| crystal | space group | system | experimental value | theory | remark | result |
|---|---|---|---|---|---|---|
| GeZr₂O₆ | #21 | - | - | r²SCAN | - | ΔH_f -2.85 eV/atom |
| FeRhNi2 | Fm-3m | - | - | GGA-PBE | doubtful: a missing or small moment may come from starting with too little spin, or none | cell volume per atom 11.7 A^3/atom |
| TaSbO₅ | #107 | - | - | r²SCAN | - | ΔH_f -2.09 eV/atom |
| CdNiO₂ | #166 | - | - | CHGNet 0.3.0 (machine-learned potential) | - | K_0 118 GPa |
| titanium monosilicide | #221 | - | - | GGA-PBEsol | - | mean density of states in a window of roughly ±0.2 eV centred on E_F 1.556 states/eV per atom; mean magnitude of the group velocity on the Fermi surface 2.569 10⁵ m/s; total energy with respect to the Pnma structure 504.7 meV atom⁻¹ |
| SbGaSe₂Te | #160 | - | - | SevenNet-l3i5+D3(BJ) (machine-learned potential) | - | cell volume per atom 24.8 A^3/atom |
| InAlAsSb | #25 | -3% biaxial strain in the (100) plane | - | PBE+D4 | - | calculated band gap 0.16 eV |
| Na₃LiMn₂O₆ | #162 | - | - | r²SCAN | - | largest local magnetic moment (spin contribution) 2.920 Bohr magnetons |
| hafnium zirconate | #115 | +3.6% biaxial strain in the (001) plane, other dimensions held | - | MACE-MPA-0+D3(BJ) (machine-learned potential) | without LO-TO splitting | top zone-centre optical mode 596 cm^-1 |
| BaSrAl₈ | #65 | - | - | GGA-PBEsol | without LO-TO splitting | top zone-centre optical mode 372 cm^-1 |
| SnGe₃Si₂N₈ | #6 | +1.2% biaxial strain in the (001) plane | - | HSE06@PBE | - | calculated minimum direct energy gap 3.717 eV |
| eta-AuSn4 | Ccce | - | AuSn4 (phase not stated): formation enthalpy = -9.25 kcal/mol (298.15 K) | TPSS | doubtful: it includes the strain energy of another functional's geometry | ΔH_f -0.13 eV/atom |
| zinc metasilicate | #8 | +2% biaxial strain in the (001) plane | - | PBE+D4 | - | m_e* 0.30 m_0 |
| Cd₄Hg₄Te₇Se | #156 | +2.4% biaxial strain in the (10-10) plane | - | PW91 | doubtful: the gap is so narrow that the bands may be crossed or inverted | calculated minimum direct energy gap 0.040 eV |
| Pd2Co3 | I4/mmm | - | - | GGA-PBE | - | spin polarization around the Fermi energy -70.13 %; largest local magnetic moment (spin contribution) 1.882 Bohr magnetons |
| PtNi₃GeSi₃ | #6 | - | - | GGA-PBE | - | cell volume per atom 13.4 A^3/atom |
| Ge₂SiN₄ | #6 | +3.6% shear strain between [001] and [010] | - | AM05 | - | m_e* 0.34 m_0 |
| arsenous iodide | - | nanosheet | - | GGA-PBE | - | avg. NN distance r_NN 2.894 Å; thickness between the outermost atoms 3.366 Å; unit cell dimension a 7.298 Å; As-site bond length averaged over the 6 nearest neighbours 2.894 Å |
| Ba₂LaTaO₆ | #12 | +1% biaxial strain in the (001) plane | - | GGA-PBEsol | - | cell volume per atom 16.1 A^3/atom |
| Co₂Ag | #139 | - | - | GGA-PBEsol | - | cell volume per atom 12.6 A^3/atom |
| NbPt₃S₆Se₂ | #10 | -3% biaxial strain in the (100) plane | - | GFN1-xTB (tight binding) | - | mean density of states in a window of roughly ±0.4 eV centred on E_F 0.664 states/eV per atom; E(ε) − E(0) 1.187 meV atom⁻¹; average in-plane stress (σ_xx + σ_yy)/2 (tensile > 0) -0.262 GPa |
| W₃MoTe₈ | #6 | - | - | r²SCAN | doubtful: it includes the strain energy of another functional's geometry | ΔH_f -0.12 eV/atom |
| TiMn₄Al₈ | #139 | - | - | LDA | - | mean density of states in a window of roughly ±0.4 eV centred on E_F 0.778 states/eV per atom |
| BaSrRuTiO₆ | #129 | - | - | r²SCAN | doubtful: it includes the strain energy of another functional's geometry | relative energy E_rel (reference: F4̄3m ordering) 13.24 meV atom⁻¹ |